La2 Na1 O6 Ta1 (space group No. 146) | MACE-MPA-0+D3(BJ) (machine-learned potential) | elastic constant C44: 43.86 GPa | Poisson's ratio (Hill average): 0.235 | longitudinal speed of sound in a polycrystal: 4.427 km/s | transverse speed of sound in a polycrystal: 2.604 km/s | elastic Debye temperature: 353.5 K
ordered Mg0.5Zn0.5S0.875Se0.125 (space group No. 156) | PET-OMat-S+D3(BJ) (machine-learned potential) | elastic constant C44: 15.80 GPa | Poisson's ratio (Hill average): 0.351 | longitudinal speed of sound in a polycrystal: 5.362 km/s | transverse speed of sound in a polycrystal: 2.571 km/s | elastic Debye temperature: 310.9 K
BaZnGaSi2 (space group I-4m2) | PET-MAD-S 1.6 (machine-learned potential) | elastic constant C44: 48.18 GPa | Poisson's ratio (Hill average): 0.283 | longitudinal speed of sound in a polycrystal: 4.367 km/s | transverse speed of sound in a polycrystal: 2.403 km/s | elastic Debye temperature: 290.2 K
Nb2NiAl3 (space group P63/mmc) | PET-OMat-S (machine-learned potential) | elastic constant C44: 106.6 GPa | Poisson's ratio (Hill average): 0.213 | longitudinal speed of sound in a polycrystal: 7.012 km/s | transverse speed of sound in a polycrystal: 4.233 km/s | elastic Debye temperature: 564.9 K
SrAgCuGe2 (space group I-4m2) | PET-OMat-S (machine-learned potential) | elastic constant C44: 41.42 GPa | Poisson's ratio (Hill average): 0.269 | longitudinal speed of sound in a polycrystal: 4.119 km/s | transverse speed of sound in a polycrystal: 2.316 km/s | elastic Debye temperature: 280.2 K
Ag3 Bi1 S4 (space group No. 121) | PET-OMAD-S (machine-learned potential) | elastic constant C44: 15.64 GPa | Poisson's ratio (Hill average): 0.423 | longitudinal speed of sound in a polycrystal: 3.571 km/s | transverse speed of sound in a polycrystal: 1.304 km/s | elastic Debye temperature: 152.8 K
ordered Rb0.5Li2.5Bi (space group No. 156) | optB88-vdW | elastic constant C44: 3.50 GPa | Poisson's ratio (Hill average): 0.278
ordered Cd0.2Zn0.8Te0.8S0.2 (space group No. 82) | Stillinger-Weber (force field) | elastic constant C44: 31.17 GPa | Poisson's ratio (Hill average): 0.325 | longitudinal speed of sound in a polycrystal: 4.338 km/s | transverse speed of sound in a polycrystal: 2.209 km/s | elastic Debye temperature: 244.1 K
Al5PAsSb3 (space group R3m) | PET-OMat-S (machine-learned potential) | elastic constant C44: 28.06 GPa | Poisson's ratio (Hill average): 0.262 | Vickers hardness (empirical estimate): 4.764 GPa | longitudinal speed of sound in a polycrystal: 5.110 km/s | transverse speed of sound in a polycrystal: 2.902 km/s | elastic Debye temperature: 320.7 K
Ag3 Sc2 (space group No. 139) | SevenNet-0 (machine-learned potential) | elastic constant C44: 28.00 GPa | Poisson's ratio (Hill average): 0.392
Cd1 O6 Te1 Zn2 (space group No. 146) | SevenNet-l3i5+D3(BJ) (machine-learned potential) | elastic constant C44: 31.72 GPa | Poisson's ratio (Hill average): 0.368 | longitudinal speed of sound in a polycrystal: 5.489 km/s | transverse speed of sound in a polycrystal: 2.506 km/s | elastic Debye temperature: 368.7 K
ordered Hg0.8Zn0.2S (space group No. 160) | Stillinger-Weber (force field) | elastic constant C44: 23.06 GPa | Poisson's ratio (Hill average): 0.347 | longitudinal speed of sound in a polycrystal: 3.957 km/s | transverse speed of sound in a polycrystal: 1.917 km/s | elastic Debye temperature: 222.5 K
Ba1 K1 Na1 Sn1 (space group No. 216) | DFT-PBEsol | elastic constant C44: 12.11 GPa | Poisson's ratio (Hill average): 0.266 | longitudinal speed of sound in a polycrystal: 2.940 km/s | transverse speed of sound in a polycrystal: 1.660 km/s | elastic Debye temperature: 169.0 K
Lu2 Mg1 O6 Si1 (space group No. 148) | MACE-MPA-0 (machine-learned potential) | elastic constant C44: 54.87 GPa | highest zone-centre vibration of the computed cell: 690.0 cm⁻¹ | Poisson's ratio (Hill average): 0.240 | longitudinal speed of sound in a polycrystal: 5.077 km/s | transverse speed of sound in a polycrystal: 2.970 km/s | elastic Debye temperature: 448.1 K
Ag1 Au1 Cu1 In1 (space group No. 119) | MACE-MPA-0 (machine-learned potential) | elastic constant C44: 27.98 GPa | Poisson's ratio (Hill average): 0.402
ordered Ge2.5Si0.5N4 (space group No. 166) | PET-MAD-S 1.6 (machine-learned potential) | elastic constant C44: 158.3 GPa | Poisson's ratio (Hill average): 0.202 | Vickers hardness (empirical estimate): 27.40 GPa | longitudinal speed of sound in a polycrystal: 8.828 km/s | transverse speed of sound in a polycrystal: 5.394 km/s | elastic Debye temperature: 835.2 K
Co3 Cu1 Nb2 (space group No. 166) | SevenNet-l3i5 (machine-learned potential) | elastic constant C44: 43.92 GPa | Poisson's ratio (Hill average): 0.365 | longitudinal speed of sound in a polycrystal: 5.569 km/s | transverse speed of sound in a polycrystal: 2.567 km/s | elastic Debye temperature: 364.7 K
ordered In0.25Al0.75P0.75Sb0.25 (space group No. 156) | SevenNet-0 (machine-learned potential) | elastic constant C44: 21.26 GPa | Poisson's ratio (Hill average): 0.325 | Vickers hardness (empirical estimate): 3.885 GPa | longitudinal speed of sound in a polycrystal: 5.294 km/s | transverse speed of sound in a polycrystal: 2.698 km/s | elastic Debye temperature: 311.6 K
C2 Si2 Ti1 W3 (space group No. 156) | PET-OMat-S (machine-learned potential) | elastic constant C44: 154.2 GPa | Poisson's ratio (Hill average): 0.295 | longitudinal speed of sound in a polycrystal: 5.707 km/s | transverse speed of sound in a polycrystal: 3.077 km/s | elastic Debye temperature: 436.0 K
Pd1 Ta1 (space group No. 123) | PET-OMAD-S (machine-learned potential) | elastic constant C44: 116.3 GPa | Poisson's ratio (Hill average): 0.297 | longitudinal speed of sound in a polycrystal: 4.561 km/s | transverse speed of sound in a polycrystal: 2.451 km/s | elastic Debye temperature: 325.1 K
Al2 Se5 Zn2 (space group No. 164) | SevenNet-l3i5+D3(BJ) (machine-learned potential) | elastic constant C44: 11.76 GPa | Poisson's ratio (Hill average): 0.299
Mg2Cd3HgSe6 (space group P3m1) | PET-OMat-S (machine-learned potential) | elastic constant C44: 13.48 GPa | Poisson's ratio (Hill average): 0.345 | longitudinal speed of sound in a polycrystal: 3.574 km/s | transverse speed of sound in a polycrystal: 1.738 km/s | elastic Debye temperature: 189.1 K
Na2LiInBr6 (space group R3) | PET-MAD-S 1.6 (machine-learned potential) | elastic constant C44: 5.40 GPa | Poisson's ratio (Hill average): 0.254 | longitudinal speed of sound in a polycrystal: 2.519 km/s | transverse speed of sound in a polycrystal: 1.447 km/s | elastic Debye temperature: 155.0 K
SrZnSi (space group I41md) | PET-MAD-S 1.6 (machine-learned potential) | elastic constant C44: 39.04 GPa | Poisson's ratio (Hill average): 0.213 | longitudinal speed of sound in a polycrystal: 4.953 km/s | transverse speed of sound in a polycrystal: 2.991 km/s | elastic Debye temperature: 343.7 K
CaPbF6 (calcium hexafluoroplumbate) (space group No. 148) | PET-MAD-S 1.6 (machine-learned potential) | elastic constant C44: 19.78 GPa | Poisson's ratio (Hill average): 0.018 | longitudinal speed of sound in a polycrystal: 2.166 km/s | transverse speed of sound in a polycrystal: 1.517 km/s | elastic Debye temperature: 189.8 K
ordered Cd0.25Hg0.75S0.5Te0.5 (space group No. 160) | PET-MAD-S 1.6 (machine-learned potential) | elastic constant C44: 6.03 GPa | Poisson's ratio (Hill average): 0.388 | longitudinal speed of sound in a polycrystal: 2.842 km/s | transverse speed of sound in a polycrystal: 1.217 km/s | elastic Debye temperature: 131.0 K
In2GaAsBi2 (space group I-4m2) | PET-MAD-S 1.6 (machine-learned potential) | elastic constant C44: 29.73 GPa | Poisson's ratio (Hill average): 0.285 | longitudinal speed of sound in a polycrystal: 3.276 km/s | transverse speed of sound in a polycrystal: 1.797 km/s | elastic Debye temperature: 186.3 K
Ga1 Nb1 Ni2 (space group No. 123) | SevenNet-0 (machine-learned potential) | elastic constant C44: 66.64 GPa | Poisson's ratio (Hill average): 0.393 | longitudinal speed of sound in a polycrystal: 4.904 km/s | transverse speed of sound in a polycrystal: 2.061 km/s | elastic Debye temperature: 293.9 K [experimental value: Ga1 Nb1 Ni2 (Heusler, Fm-3m): Debye temperature 240 K]
Ge1 Pb3 Si6 (space group No. 160) | PET-OMat-S (machine-learned potential) | elastic constant C44: 24.38 GPa | Poisson's ratio (Hill average): 0.277 | longitudinal speed of sound in a polycrystal: 3.976 km/s | transverse speed of sound in a polycrystal: 2.208 km/s | elastic Debye temperature: 245.2 K
Sr2PtCu3 (space group R-3m) | MACE-MPA-0 (machine-learned potential) | elastic constant C44: 25.41 GPa | Poisson's ratio (Hill average): 0.331 | longitudinal speed of sound in a polycrystal: 3.474 km/s | transverse speed of sound in a polycrystal: 1.746 km/s | elastic Debye temperature: 217.0 K
InLuZn (space group P-62m) | DFT-PBEsol | elastic constant C44: 63.00 GPa | Poisson's ratio (Hill average): 0.237 | longitudinal speed of sound in a polycrystal: 3.909 km/s | transverse speed of sound in a polycrystal: 2.295 km/s | elastic Debye temperature: 276.7 K
BaTiWO6 (space group P312) | CHGNet 0.3.0+D3(BJ) (machine-learned potential) | elastic constant C44: 21.01 GPa | Poisson's ratio (Hill average): 0.357 | longitudinal speed of sound in a polycrystal: 4.322 km/s | transverse speed of sound in a polycrystal: 2.038 km/s | elastic Debye temperature: 276.6 K